Simulation summary

1. AlB2-type Zn2Sc(11-20) slab, 8.6 Å thick: DFT-r2SCAN work function Φ 4.30 eV
2. ScHf2Zn9, (100) film, about 8 Å thick (on the ordered crystal's own axes): HISS work function Φ 4.08 eV
3. hexagonal AlPt2Y(11-20) slab (P6_3/mmc), 10.8 Å thick: GAM work function Φ 3.83 eV
4. orthorhombic Co2TaB4(001) slab (Immm), 18.5 Å thick: DFT (LDA) work function Φ 5.34 eV
5. tetragonal Ti2FeSi2(100) slab (P4/mbm), 12.0 Å thick: DFT-PBEsol work function Φ 4.24 eV
6. orthorhombic Zn2MnN3(100) slab (Cmc2_1), 9.4 Å thick: WC (remark: not the ground state) work function Φ 3.97 eV
7. Ti4Ru5Ge (P4/mmm), (101) surface, 11.9 Å film: DFT-r2SCAN work function Φ 3.62 eV
8. tetragonal IrCs2FCl5(100) slab (I4mm), 7.1 Å thick: DFT-PBEsol work function Φ 5.80 eV
9. rhombohedral AlZr6O(11-20) slab (R-3), 4.2 Å thick: r2SCAN+SOC work function Φ 3.52 eV
10. hexagonal Nb4InC2Bi(11-20) slab (P-6m2), 4.9 Å thick: DFT-PBEsol work function Φ 3.95 eV
11. tetragonal Al4CuRu(100) slab (P4/nbm), 11.9 Å thick: DFT-r2SCAN work function Φ 4.33 eV
12. Pt2Ti, (010) slab, around 8 Å in thickness: DFT (LDA) work function Φ 4.83 eV
13. tetragonal Bi3Sr4Ba2O2(101) slab (I4/mmm), 14.9 Å thick: SCAN+rVV10 work function Φ 2.92 eV
14. Pt5Cr, (010) slab, around 12 angstroms thick, outermost platinum swapped out for gold: DFT-HSE06 work function Φ 4.85 eV
15. orthorhombic Pd3Co4(100) slab (Immm), 5.2 Å thick: DFT-PBEsol work function Φ 4.66 eV
16. tetragonal Bi2RhCa(101) slab (P4/nmm), 8.2 Å thick: r2SCAN+D3(BJ)+SOC work function Φ 3.99 eV
17. hexagonal IrCr(11-20) slab (P-6m2), 9.3 Å thick: r2SCAN+rVV10 (remark: doubtful: the cells may be in different spin or electronic states, so their differences needn't come from the stated change) work function Φ 4.79 eV
18. tetragonal AgAu2Mn(100) slab (I-4m2), 4.0 Å thick: DFT (LDA) work function Φ 4.92 eV
19. tetragonal PdRhSc2(110) slab (P4/mmm), 9.0 Å thick: vdW-DF-cx work function Φ 3.35 eV
20. VGaO2, (11-20) film, about 8 Å thick (on the ordered crystal's own axes), with Al for the outermost Ga: DFT-PBEsol work function Φ 3.46 eV
21. CuIr2Nb, (100) slab, ~8 Å slab cut parallel to {110} of the tetragonal parent structure, with Zn occupying the outermost Cu sites: TM work function Φ 4.71 eV
22. tetragonal Pd2NbZr3(110) slab (P4/mmm), 9.5 Å thick: r2SCAN+D3(BJ) work function Φ 3.90 eV
23. monoclinic ordered PtSe1.5Te0.5 (P2/m), isolated sheet, N = 2 layers: r2SCAN+rVV10 work function Φ 5.02 eV
24. GaNi2Mg, (110) slab, around 8 angstroms thick, outermost gallium swapped out for indium: DFT-r2SCAN work function Φ 4.19 eV
25. CaMgLa2 (P4/mmm), (110) surface, 11.3 Å film: HSE03+SOC work function Φ 2.94 eV
26. ZnRhMg, (001) slab, approximately 14 Å thick, indexed in the ordered unit cell, with In on the outermost Mg sites: DFT-PBEsol work function Φ 4.21 eV
27. orthorhombic Al4Au3Ca2Si2(110) slab (Cmmm), 4.1 Å thick: DFT-PBEsol work function Φ 3.99 eV
28. MgZrNi2, (010) film, about 10 Å thick (on the ordered crystal's own axes), with In for the outermost Mg: HSE12s work function Φ 4.04 eV
29. Pt4Ni4Ga, (100) film, about 8 Å thick (on the ordered crystal's own axes), with Fe for the outermost Ni: DFT (LDA) work function Φ 4.59 eV
30. trigonal Mo2W3Nb4(10-10) slab (P-3m1), 7.8 Å thick: DFT-r2SCAN work function Φ 3.94 eV
31. monoclinic CuPt5(100) slab (C2/m), 5.8 Å thick: DFT-HSE06 work function Φ 5.83 eV
32. cubic InPdPtY(110) slab (F-43m), 7.1 Å thick: r2SCAN+SOC work function Φ 3.75 eV